Calculated properties

Calculations on ilmenite-type NaNbO3 (space group R-3) with PBEsol, with HSE06's band energies yield a product of the hole mobility and the 3/2 power of the relative DOS effective mass of 110 cm²/Vs and a basal-plane hole mobility (tetragonal, trigonal or hexagonal crystal) of 3 cm²/Vs.
With PBEsol, with HSE06's band energies, we obtain for BeSnP2 (space group I-42d) a product of the hole mobility and the 3/2 power of the relative DOS effective mass of 130 cm²/Vs and a basal-plane hole mobility (tetragonal, trigonal or hexagonal crystal) of 440 cm²/Vs.
With PBEsol, with HSE06's band energies, we obtain for Ag2GaAlO4 (space group P-3m1) a product of the hole mobility and the 3/2 power of the relative DOS effective mass of 380 cm²/Vs and a basal-plane hole mobility (tetragonal, trigonal or hexagonal crystal) of 11 cm²/Vs.
With PBEsol, with HSE06's band energies, we obtain for AlS (space group P63/mmc) a product of the hole mobility and the 3/2 power of the relative DOS effective mass of 170 cm²/Vs and a basal-plane hole mobility (tetragonal, trigonal or hexagonal crystal) of 4 cm²/Vs.
Calculations on Al3AgP2Te2 (space group No. 115) with PBEsol, with HSE06's band energies yield a product of the hole mobility and the 3/2 power of the relative DOS effective mass of 230 cm²/Vs and a basal-plane hole mobility (tetragonal, trigonal or hexagonal crystal) of 61 cm²/Vs.
Calculations on chalcopyrite BeSiAs2 with PBEsol, with HSE06's band energies yield a product of the hole mobility and the 3/2 power of the relative DOS effective mass of 300 cm²/Vs and a basal-plane hole mobility (tetragonal, trigonal or hexagonal crystal) of 650 cm²/Vs.
Calculations on Al5CuTe8 (space group No. 111) with PBEsol, with HSE06's band energies yield a product of the hole mobility and the 3/2 power of the relative DOS effective mass of 49 cm²/Vs and a basal-plane hole mobility (tetragonal, trigonal or hexagonal crystal) of 62 cm²/Vs.
With PBEsol, with HSE06's band energies, we obtain for Ag2KCsTe2 (space group No. 164) a product of the hole mobility and the 3/2 power of the relative DOS effective mass of 52 cm²/Vs and a basal-plane hole mobility (tetragonal, trigonal or hexagonal crystal) of 340 cm²/Vs.
With PBEsol, with HSE06's band energies, we obtain for chalcopyrite zinc tin diphosphide (space group No. 122) a product of the hole mobility and the 3/2 power of the relative DOS effective mass of 220 cm²/Vs and a basal-plane hole mobility (tetragonal, trigonal or hexagonal crystal) of 260 cm²/Vs.
With PBEsol, with HSE06's band energies, we obtain for Ga2Mg2Se4S (space group No. 164) a product of the hole mobility and the 3/2 power of the relative DOS effective mass of 28 cm²/Vs and a basal-plane hole mobility of 35 cm²/Vs.